Computed values

Compound	Symmetry	Case	Theory	Remark	Result
AlMnNi6	P4/mmm	-	DFT-PBEsol	-	density of states within about 0.4 eV of the Fermi level 1.037 states/eV per atom; spin polarisation near the Fermi level 1.80 %; largest spin moment on one atom 3.000 μB
TiPtTe4	P-3m1	Sb substituting for Te (next to 3 Ti), 1 in 16	HISS	doubtful	density of states within about 0.4 eV of the Fermi level 0.160 states/eV per atom
InSn	P-6m2	-	r2SCAN+SOC	doubtful	density of states within about 0.4 eV of the Fermi level 0.461 states/eV per atom
AlY2Zn	Fm-3m	Ga at the Zn position, 1/8 substitution	r2SCAN+D3(BJ)-ATM	-	density of states within about 0.4 eV of the Fermi level 0.541 states/eV per atom
Ag8In3Sr3	C2/m	-	DFT (r2SCAN)	-	density of states within about 0.4 eV of the Fermi level 0.429 states/eV per atom
RhSn2	I4/mcm	Cr at the Rh position, 1/8 substitution	DFT (r2SCAN)	-	density of states within about 0.4 eV of the Fermi level 0.377 states/eV per atom; spin polarisation near the Fermi level -7.78 %; largest spin moment on one atom 3.264 μB
Fe2NiP	P1	Mo at the Fe position (next to 7 Fe, 3 Ni and 4 P), 1/16 substitution	DFT (r2SCAN)	-	density of states within about 0.4 eV of the Fermi level 0.609 states/eV per atom; spin polarisation near the Fermi level -43.99 %; net spin moment of the cell 36.88 μB; largest spin moment on one atom 2.794 μB
Hf3Zr3CN3	P1	Ta substituting for Zr (next to 2 C and 4 N), 1 in 9	DFT-PBEsol	doubtful: the cells may differ in a second way, such as a distortion that only some of them made, so their differences needn't come from the stated change	density of states within about 0.4 eV of the Fermi level 0.605 states/eV per atom
Hf5Ir3	P63/mcm	Au at the Ir position, 16.7% Au doping	r2SCAN+SOC	-	density of states within about 0.4 eV of the Fermi level 0.802 states/eV per atom
Fe3Ge2Mn3	P-6m2	As at the Ge position (site 1 of 2), 1/6 substitution	r2SCAN+rVV10	-	density of states within about 0.4 eV of the Fermi level 0.714 states/eV per atom; spin polarisation near the Fermi level -35.14 %; largest spin moment on one atom 3.522 μB
B2CoIrSc	I-4m2	neutral Sc vacancy, 25 atoms per supercell	DFT-PBEsol	-	density of states within about 0.4 eV of the Fermi level 0.522 states/eV per atom
NbRhRuSc	F-43m	neutral Sc on the Rh site, 32 atoms per supercell	r2SCAN+SOC	-	density of states within about 0.4 eV of the Fermi level 0.822 states/eV per atom
Ca4Pt3Ag	R-3m	neutral Ca-on-Pt antisite (8-fold site), 32-atom cell	r2SCAN+SOC	-	density of states within about 0.4 eV of the Fermi level 0.394 states/eV per atom
C3Ta2TiV	R3m	Si at the C position (next to 3 Ta and 3 V), 1/12 substitution	optPBE-vdW	doubtful: the average over energy may be far from the value at the Fermi level itself, and can even change the other way	density of states within about 0.4 eV of the Fermi level 0.567 states/eV per atom
InPd12Sc3	P4/mmm	Zn at the Pd position (site 4 of 5), 8.33% Zn doping	hybrid DFT (HSE06)	-	density of states within about 0.4 eV of the Fermi level 0.227 states/eV per atom
Pd2Pt3Zn4	P-3m1	-	r2SCAN+SOC	-	density of states within about 0.4 eV of the Fermi level 0.306 states/eV per atom